MgCu2O3 [Pmmn, No. 59], Fe substitutional on Cu, 12.5% Fe by AM05 -> DOS near E_F (about ±0.4 eV) 0.421 states/eV per atom, spin polarization around the Fermi energy -23.36 %, net spin magnetisation per cell 3.121 μ_B, maximum site-projected spin moment 2.924 μ_B
CaCuO2 [P4/mmm], Ag substituting for Cu, 12.5% Ag by PBEsol -> DOS near E_F (about ±0.4 eV) 0.187 states/eV per atom
ZrTiN2 [P4/mmm, No. 123], under +1.5% of biaxial strain in the (001) plane by r2SCAN -> DOS near E_F (about ±0.4 eV) 0.409 states/eV per atom
NiAl4 [C2/m], neutral Al vacancy, 30-atom cell by PBEsol -> DOS near E_F (about ±0.4 eV) 0.416 states/eV per atom
ZrTi5N6 [P-3m1, No. 164] by LDA -> DOS near E_F (about ±0.4 eV) 0.389 states/eV per atom
CsNa3 [P4/mmm, No. 123] by SCAN -> DOS near E_F (about ±0.4 eV) 0.672 states/eV per atom
CoNiSi4 [R-3m] by vdW-DF-cx -> DOS near E_F (about ±0.4 eV) 0.186 states/eV per atom
CuAl2-type Zr2Fe by r2SCAN -> DOS near E_F (about ±0.4 eV) 0.969 states/eV per atom
molybdenum mononitride [P6_3/mmc, No. 194] by PBEsol -> DOS near E_F (about ±0.4 eV) 0.425 states/eV per atom
V5B2Si [Fmmm, No. 69] by PBE -> DOS near E_F (about ±0.4 eV) 0.455 states/eV per atom
BaGe5 [Imma, No. 74] by rev-vdW-DF2 -> DOS near E_F (about ±0.4 eV) 0.302 states/eV per atom
InGaAsBi [Pmm2, No. 25], neutral antisite In on the Bi sublattice, under +2.4% of biaxial strain in the (100) plane ({100} on the underlying tetragonal axes), 32-atom cell by RPBE -> DOS near E_F (about ±0.4 eV) 0.183 states/eV per atom
Fe5Co4Ni [P4/mmm, No. 123], Cu substitutional on Fe (next to 8 Co), 20% Cu by r2SCAN -> DOS near E_F (about ±0.4 eV) 0.589 states/eV per atom, spin polarization around the Fermi energy -57.18 %, net spin magnetisation per cell 19.2 μ_B, maximum site-projected spin moment 3.006 μ_B
diiron trisulfide [R-3c, No. 167] by PBE -> DOS near E_F (about ±0.4 eV) 0.715 states/eV per atom
TaNb2N3 [P-6m2, No. 187], neutral antisite Nb on the Ta sublattice, 24-atom cell by PBEsol -> DOS near E_F (about ±0.4 eV) 0.115 states/eV per atom
β-niobium subnitride, B substitutional on N (site 2 of 2), 11.1% B by LDA -> DOS near E_F (about ±0.4 eV) 0.386 states/eV per atom
HfZrN2 [C2/m, No. 12], O substitutional on N (next to 2 Hf and 4 Zr), 12.5% O by PBE -> DOS near E_F (about ±0.4 eV) 0.316 states/eV per atom
Ta2NbC3 [P-3m1, No. 164] by LDA -> DOS near E_F (about ±0.4 eV) 0.327 states/eV per atom
Ca3Ga8 [Immm, No. 71] by r²SCAN+SOC -> DOS near E_F (about ±0.4 eV) 0.311 states/eV per atom
3R-CaSi2 [R-3m], neutral Ca vacancy, under -1.2% of biaxial strain in the (0001) plane, 48-atom cell by r2SCAN -> DOS near E_F (about ±0.4 eV) 0.122 states/eV per atom
PtSSe [P3m1, No. 156], neutral missing Pt atom (site 3 of 4), 36-atom cell by rev-vdW-DF2 -> DOS near E_F (about ±0.4 eV) 0.303 states/eV per atom
Co4Cu3 [P3m1] by r2SCAN -> DOS near E_F (about ±0.4 eV) 0.592 states/eV per atom, spin polarization around the Fermi energy -52.78 %, maximum site-projected spin moment 1.892 μ_B
CrHf2CN2 [P3m1], Pb substituting for Hf (next to 3 C and 3 N), 25% Pb by rSCAN -> DOS near E_F (about ±0.4 eV) 0.131 states/eV per atom, spin polarization around the Fermi energy 0.72 %, net spin magnetisation per cell 4.937 μ_B, maximum site-projected spin moment 2.582 μ_B
Zr [Cmcm] by PBE -> DOS near E_F (about ±0.4 eV) 1.118 states/eV per atom, Drude ħω_p (rms average over x, y and z) 3.968 eV, bulk resistivity × MFP, directional mean 13.52 10⁻¹⁶ Ω m²
TiNiSi2 [Pmm2, No. 25] by PBE -> DOS near E_F (about ±0.4 eV) 0.530 states/eV per atom
CaMg9FeCo [P-6m2, No. 187] by PBEsol -> DOS near E_F (about ±0.4 eV) 0.763 states/eV per atom, spin polarization around the Fermi energy -17.46 %, maximum site-projected spin moment 2.441 μ_B
tungsten mononitride [P6_3/mmc, No. 194] by LDA -> DOS near E_F (about ±0.4 eV) 0.335 states/eV per atom
Ti2CrN3 [Immm, No. 71] by r2SCAN -> DOS near E_F (about ±0.4 eV) 0.355 states/eV per atom, spin polarization around the Fermi energy -12.80 %, maximum site-projected spin moment 2.236 μ_B
NbSi3C4 [R3m, No. 160] by GFN1-xTB (tight binding) (remark: doubtful: the average over energy may be far from the value at the Fermi level itself, and can even change the other way) -> DOS near E_F (about ±0.4 eV) 0.456 states/eV per atom
LaMg2Al3 [P6/mmm, No. 191], Cu substitutional on Mg, 1 in 12 by PBEsol -> DOS near E_F (about ±0.4 eV) 0.479 states/eV per atom
Cu2SeTe [Pmm2, No. 25], neutral missing Se atom, 32-atom cell by r²SCAN+D3(BJ) -> DOS near E_F (about ±0.4 eV) 0.453 states/eV per atom
Y3Al2 [P42/mnm] by PBE -> DOS near E_F (about ±0.4 eV) 1.191 states/eV per atom